DFT results

Within DFT-PBEsol, C at a Σ = 13 (510)[001] symmetric tilt GB in body-centred cubic Mo (one solute atom per 0.76 nm²) (remark: only its sign in r2SCAN was checked against measurements) is found to have a Rice-Wang ΔW_sep per solute, most favorable free-surface site on either side of the fracture (< 0 embrittling) of -0.11 eV.